| Compound | Symmetry | Case | Method | Remark | Formation energy from the elements [eV per atom] | experimental value |
|---|---|---|---|---|---|---|
| MgY3Ga2 | P4/mmm | - | r²SCAN | - | -0.5 | - |
| CsCdP3O6 | R3 | - | r²SCAN | - | -1.9 | - |
| Y4BiS3 | I4/mmm | - | GGA-PBEsol | - | -1.7 | - |
| LiO | P63/mmc | wurtzite-type initial configuration | SevenNet-l3i5 (machine-learned potential) | - | -1.0 | Li2O2 (hexagonal, P63/mmc): formation enthalpy = -632.62 kJ/mol (298 K) |
| YB12 | Fm-3m | - | RPA@r2SCAN | - | -0.3 | - |
| CS2 | Pa-3 | - | HSE | doubtful: it includes the strain energy of another functional's geometry | 1.9 | - |
| Ba4SnCl10 | I4/m | - | BLYP | doubtful: it includes the strain energy of another functional's geometry | -2.5 | - |
| SmCrTeO6 | P-31c | - | PBE+U | - | -2.5 | - |
| CuAg | P21/m | - | GGA-PBEsol | - | 0.1 | - |
| In4Ga3N6Sb | R3m | - | SevenNet-l3i5 (machine-learned potential) | - | 0.0 | - |
| FeNi7 | P-6m2 | - | r²SCAN | - | 0.0 | - |
| K2CaTiSe4 | P-1 | P-1 configuration | PET-OMat-S (machine-learned potential) | - | -1.4 | - |
| Ti4MoGa | P4/mcc | - | vdW-DF-cx | doubtful: it includes the strain energy of another functional's geometry | -0.1 | - |
| Hf2Pd3Si4 | P-3m1 | - | r²SCAN | - | -0.3 | - |
| TiW2Se4Te2 | P3m1 | - | rVV10 | - | -0.4 | - |
| La4AgAuSi4 | Cm | - | BEEF-vdW | doubtful: it includes the strain energy of another functional's geometry | -0.6 | - |